Simulation summary

ReTiMo<sub>2</sub>Te<sub>8</sub> [Pmm2], [100], [010] shear strain component = +2.25%
functional: rVV10
mean distance to the closest neighbouring atom: 2.757 Å
shortest Re–neighbor distance in the first coordination shell: 2.737 Å
maximum first-shell bond length around rhenium: 2.750 Å

MnB2 [P6/mmm], +4.5% shear strain between [11-20] and [0001]
functional: PBE
remark: not the ground state
mean distance to the closest neighbouring atom: 1.888 Å
shortest B–neighbor distance in the first coordination shell: 1.723 Å
maximum first-shell bond length around boron: 1.724 Å

K2ClBr [R-3m], +1% biaxial strain in the (0001) plane, other dimensions held
functional: r2SCAN
mean distance to the closest neighbouring atom: 3.221 Å
shortest K–neighbor distance in the first coordination shell: 3.195 Å
maximum first-shell bond length around potassium: 3.297 Å

WMo<sub>3</sub>Se<sub>2</sub>Te<sub>6</sub> [P-6m2], [11-20], [1-100] shear strain component = +3.38%
functional: rev-vdW-DF2
mean distance to the closest neighbouring atom: 2.662 Å
shortest Se–neighbor distance in the first coordination shell: 2.557 Å
maximum first-shell bond length around selenium: 2.584 Å

NbSe<sub>2</sub>, sheet
functional: PBE
mean distance to the closest neighbouring atom: 2.612 Å
vertical distance between the top and bottom atoms: 3.341 Å
lattice parameter a: 3.479 Å
avg. NN distance at the Nb site (6 neighbors): 2.612 Å

Pt<sub>5</sub>Pd<sub>3</sub>Si<sub>8</sub> [Pm], ε = +2% along [001], all other strain components zero
functional: PBEsol
mean distance to the closest neighbouring atom: 2.431 Å
shortest Pt–neighbor distance in the first coordination shell: 2.420 Å
maximum first-shell bond length around platinum: 2.957 Å

ε1-Cu3Ge [Pmmn], +2.4% shear strain between [001] and [100]
functional: PBEsol
mean distance to the closest neighbouring atom: 2.538 Å
shortest Ge–neighbor distance in the first coordination shell: 2.542 Å
maximum first-shell bond length around germanium: 2.646 Å

W<sub>3</sub>CrN<sub>4</sub> [P3m1], cell parameters taken from W<sub>3</sub>MoN<sub>4</sub>
functional: PBE
mean distance to the closest neighbouring atom: 2.013 Å
avg. NN distance at the Cr site (4 neighbors): 1.895 Å

WVO<sub>4</sub> [Cmmm], ε = +2.4% along [100], all other strain components zero
functional: PBE
mean distance to the closest neighbouring atom: 1.982 Å
shortest V–neighbor distance in the first coordination shell: 1.995 Å
maximum first-shell bond length around vanadium: 2.025 Å

β-GaSe [P6<sub>3</sub>/mmc], (0001)-plane biaxial strain: -2.25%, cell clamped out of plane
functional: PBE+D3(BJ)
mean distance to the closest neighbouring atom: 2.450 Å
shortest Ga–neighbor distance in the first coordination shell: 2.442 Å
maximum first-shell bond length around gallium: 2.458 Å

Ga<sub>4</sub>NSb<sub>3</sub> [Amm2], cell parameters taken from In<sub>4</sub>NSb<sub>3</sub>
functional: LDA
mean distance to the closest neighbouring atom: 2.379 Å

NiFe [C2/m], (100)-plane biaxial strain: +1.5%, cell clamped out of plane
functional: PBE
mean distance to the closest neighbouring atom: 2.470 Å
shortest Fe–neighbor distance in the first coordination shell: 2.470 Å
maximum first-shell bond length around iron: 2.596 Å

BiSb5Se9, sheet, +2.4% uniaxial strain in its plane, at right angles to a shortest lattice vector
functional: PBEsol
mean distance to the closest neighbouring atom: 2.815 Å
vertical distance between the top and bottom atoms: 6.806 Å
shortest Se–neighbor distance in the first coordination shell: 2.751 Å
maximum first-shell bond length around selenium: 3.013 Å
resulting in-plane strain in the transverse direction: -0.686 %

Ir<sub>3</sub>Ni<sub>3</sub>Cd<sub>8</sub> [C2/m], (010)-plane biaxial strain: +2.4%, cell clamped out of plane
functional: PBE
mean distance to the closest neighbouring atom: 2.706 Å
shortest Ni–neighbor distance in the first coordination shell: 2.566 Å
maximum first-shell bond length around nickel: 3.253 Å

cubic CsSnBr<sub>3</sub>, (001)-plane biaxial strain: +2.4%, cell clamped out of plane
functional: PBEsol
mean distance to the closest neighbouring atom: 3.168 Å
shortest Cs–neighbor distance in the first coordination shell: 4.138 Å
maximum first-shell bond length around cesium: 4.187 Å

Cd<sub>2</sub>ZnS<sub>2</sub>Se [P3m1], (0001)-plane biaxial strain: +2.25%, cell clamped out of plane
functional: PBEsol
mean distance to the closest neighbouring atom: 2.505 Å
shortest S–neighbor distance in the first coordination shell: 2.475 Å
maximum first-shell bond length around sulfur: 2.554 Å